H_i in an a-ZrO2 stack with TiN(001) electrodes on both sides, site 8.4 Å from the electrode's outer plane (interface 1, in a-ZrO2), 8.6×10¹³ /cm²
functional: r2SCAN
remark: one site in one model
number of electrons donated to the metal gate by the defect, Bader partitioning: -0.14
q_B(H), the net Bader charge: -0.56 e
shortest interatomic distance from the H atom to a bonded neighbor, Zr: 1.98 Å

an O vacancy in a stack of amorphous HfO2 between TaN(001) electrodes, 2.1 Å from the electrode's outer plane at interface 1, at a site bonded to 3 Hf + 1 Ta, 8.0×10¹³ per cm²
functional: r2SCAN
remark: one site in one model
number of electrons donated to the metal gate by the defect, Bader partitioning: 0.40
shortest distance across the vacancy, Hf-Hf: 3.26 Å

an O vacancy in a stack of amorphous HfO2 between Ti3AlC(001) electrodes, 1.8 Å from the electrode's outer plane at interface 1, at a site bonded to 1 Al + 2 Hf, 7.2×10¹³ per cm²
functional: LAK
remark: one site in one model
number of electrons donated to the metal gate by the defect, Bader partitioning: 1.08

an O vacancy in a stack of amorphous Al2O3 between Mo(110) electrodes with 6.2 more O per nm², 6.0 Å from the electrode's outer plane at interface 1, in the amorphous Al2O3, at a site bonded to 3 Al, 8.9×10¹³ per cm²
functional: LAK
remark: one site in one model; unstable Bader basins
number of electrons donated to the metal gate by the defect, Bader partitioning: 0.91

interstitial O in a stack of monoclinic HfO2(010) between Mo(110) electrodes, 1.4 Å from the electrode's outer plane at interface 2, 9.4×10¹³ per cm²
functional: HSE06
remark: one site in one model
number of electrons donated to the metal gate by the defect, Bader partitioning: -0.89
q_B(O), the net Bader charge: -1.35 e

an O vacancy in a stack of monoclinic HfO2(010) between TiN(001) electrodes with 7.5 more O per nm², 4.4 Å from the electrode's outer plane at interface 2, in the monoclinic HfO2, at a site bonded to 3 Hf, 9.4×10¹³ per cm²
functional: LAK
remark: one site in one model
number of electrons donated to the metal gate by the defect, Bader partitioning: 0.74

O_i in an Ru(0001)/a-Al2O3/Ru(0001) stack, distance to the outermost electrode plane 1.4 Å, interface 2, sheet density 10.5×10¹³ cm⁻²
functional: PBEsol
remark: one site in one model
number of electrons donated to the metal gate by the defect, Bader partitioning: -0.97
q_B(O), the net Bader charge: -1.28 e

C on O's site in a stack of monoclinic HfO2(010) between Pt(111) electrodes, 1.3 Å from the outermost atomic plane of the electrode at interface 1, coordinated by 2 Hf and 1 Pt, 9.4×10¹³ cm⁻²
functional: LAK
remark: one site in one model; the defect moves or rebonds away from this site; run without spin
number of electrons donated to the metal gate by the defect, Bader partitioning: 0.26
q_B(C), the net Bader charge: -0.75 e

interstitial N in a stack of orthorhombic Hf0.5Zr0.5O2 between TiN(111) electrodes with 5.6 more O per nm², 1.4 Å from the electrode's outer plane at interface 2, 6.3×10¹³ per cm²
functional: PBEsol
remark: one site in one model; the defect moves or rebonds away from this site
number of electrons donated to the metal gate by the defect, Bader partitioning: -0.88
q_B(N), the net Bader charge: -1.64 e

Ru on Hf's site in a stack of amorphous HfO2 between Ru(0001) electrodes, 2.1 Å from the electrode's outer plane at interface 1, at a site bonded to 5 O + 3 Ru, 10.5×10¹³ per cm²
functional: PBEsol
remark: one site in one model; includes another atom's leaving its site
number of electrons donated to the metal gate by the defect, Bader partitioning: -1.05
q_B(Ru), the net Bader charge: 0.68 e

W on Zr's site in a stack of orthorhombic Hf0.5Zr0.5O2 between W(001) electrodes with 6.0 more O per nm², 2.6 Å from the electrode surface plane at interface 1, coordinated by 7 O, 7.5×10¹³ cm⁻²
functional: r2SCAN
remark: one site in one model
number of electrons donated to the metal gate by the defect, Bader partitioning: 0.20
shortest interatomic distance from the W atom to a bonded neighbor, O: 1.98 Å
q_B(W), the net Bader charge: 2.41 e

an O vacancy in a stack of amorphous Al2O3 between W(110) electrodes, 3.7 Å from the electrode's outer plane at interface 1, in the amorphous Al2O3, at a site bonded to 3 Al, 8.8×10¹³ per cm²
functional: r2SCAN
remark: one site in one model; unstable Bader basins
number of electrons donated to the metal gate by the defect, Bader partitioning: 0.08

N_O substitutional defect in an W(110)/amorphous HfO2/W(110) metal-insulator-metal stack, 1.1 Å from the outermost atomic plane of the electrode at interface 1, coordinated by 1 Hf and 3 W, 8.8×10¹³ cm⁻²
functional: LAK
remark: one site in one model
number of electrons donated to the metal gate by the defect, Bader partitioning: -0.31
q_B(N), the net Bader charge: -1.70 e

O_i in an Pt(111)/a-Al2O3/Pt(111) stack, distance to the outermost electrode plane 1.2 Å, interface 1, sheet density 9.9×10¹³ cm⁻²
functional: HSE06
remark: one site in one model; run without spin
number of electrons donated to the metal gate by the defect, Bader partitioning: -1.02
q_B(O), the net Bader charge: -1.10 e

Si site occupied by Al in a stack of amorphous SiO2 between two TaN(001) contacts with an extra 4.0 O per nm², 2.4 Å from the electrode surface plane at interface 1, coordinated by 4 O, 8.0×10¹³ cm⁻²
functional: PBEsol
remark: one site in one model; the defect moves or rebonds away from this site; includes another atom's leaving its site
number of electrons donated to the metal gate by the defect, Bader partitioning: -0.23
q_B(Al), the net Bader charge: 2.56 e

H_i in an a-Ta2O5 stack with TiN(001) electrodes on both sides, distance to the outermost electrode plane 1.1 Å, interface 1, sheet density 8.6×10¹³ cm⁻²
functional: LAK
remark: one site in one model
number of electrons donated to the metal gate by the defect, Bader partitioning: 0.34
q_B(H), the net Bader charge: 0.41 e

O vacancy in a stack of amorphous HfO2 and amorphous SiO2 between TiN(001) electrodes with 1.7 more O per nm², 2.1 Å from the electrode's outer plane at interface 1 (with the amorphous HfO2), at a site bonded to 2 Hf + 1 Ti, 8.6×10¹³ per cm²
functional: r2SCAN
remark: one site in one model; the defect moves or rebonds away from this site
number of electrons donated to the metal gate by the defect, Bader partitioning: 1.19
shortest cross-vacancy distance d_Ti–Hf: 3.08 Å

H on O's site in a stack of amorphous SiO2 between TiN(001) electrodes with 1.7 more O per nm², 2.0 Å from the electrode's outer plane at interface 1, at a site bonded to 2 Si + 1 Ti, 8.6×10¹³ per cm²
functional: r2SCAN
remark: one site in one model
number of electrons donated to the metal gate by the defect, Bader partitioning: -0.45
shortest interatomic distance from the H atom to a bonded neighbor, Si: 1.5 Å
q_B(H), the net Bader charge: -0.73 e

substitutional F at the O site in an amorphous Al2O3 stack between TaN(001) electrodes with 4.8 extra O/nm², 2.1 Å from the outermost atomic plane of the electrode at interface 1, coordinated by 2 Al and 1 Ta, 8.0×10¹³ cm⁻²
functional: PBEsol
remark: one site in one model
number of electrons donated to the metal gate by the defect, Bader partitioning: 0.38
q_B(F), the net Bader charge: -0.87 e

La on Hf's site in a stack of monoclinic HfO2(001) between TaC(001) electrodes, 2.6 Å from the outermost atomic plane of the electrode at interface 1, coordinated by 1 C and 5 O, 7.5×10¹³ cm⁻²
functional: HSE06
remark: one site in one model; includes another atom's leaving its site
number of electrons donated to the metal gate by the defect, Bader partitioning: -0.29
q_B(La), the net Bader charge: 1.99 e

V_O in a TiN(001)/a-Al2O3/TiN(001) stack, within the amorphous Al2O3 layer, d = 3.8 Å from the electrode's outermost plane, interface 1, 3 Al neighbours, 8.6×10¹³ cm^-2
functional: HSE06
remark: one site in one model; unstable Bader basins
number of electrons donated to the metal gate by the defect, Bader partitioning: 0.01

interstitial C in a stack of amorphous SiO2 sandwiched between Ru(0001) electrodes, with an excess of 1.1 O per nm², distance to the outermost electrode plane 1.0 Å, interface 1, sheet density 10.5×10¹³ cm⁻²
functional: PBEsol
remark: one site in one model
number of electrons donated to the metal gate by the defect, Bader partitioning: -0.60
q_B(C), the net Bader charge: -0.62 e